formula	case	functional	remark	valence band offset (VBM of Si0.75Ge0.25 less that of Si) [eV]
stack of pseudomorphic Si on Si0.75Ge0.25(001)	int. 2	HSE06	this method missed its lab check	0.16